When a Ga atom (in C2H5Ga; bonded to C, and to 4 O of the surface) of the adsorbed product of the step O-H* + O-GaEt2* → (O)2GaEt* + C2H6 (earlier: GaEt3 binds at O-H and loses Et as C2H6) on hydroxylated SnO2(110) surface of rutile carrying 4.7 terminal plus 4.7 bridging OH per nm² (coverage 0.78 per nm²) is calculated with r²SCAN on r²SCAN+rVV10 geometries (remark: the product may have lower forms), the ground-state QTAIM charge of Ga is 1.69 e, the q_Bader(Ga) with the core hole (hole charge included) is 2.00 e and the adsorbate Bader electron gain in the core-hole state (overstates charge transfer) is 0.43.

We ran r²SCAN on Mg on Ga's site next to a vacancy of As in zinc-blende GaAs (F-43m) (charge 0) and found that its Ga Bader charge (one atom, 2.5 Å from the defect center) is 0.12 e, its average partial charge from Bader analysis of 2 gallium atoms 3.1 Å away from the defect center is 0.52 e, its average partial charge from Bader analysis of 3 arsenic atoms 3.2 Å away from the defect center is -0.90 e, its average partial charge from Bader analysis of 2 arsenic atoms 4.0 Å away from the defect center is -0.66 e, its average partial charge from Bader analysis of 2 arsenic atoms 4.1 Å away from the defect center is -0.66 e and its average partial charge from Bader analysis of 2 gallium atoms 4.2 Å away from the defect center is 0.66 e.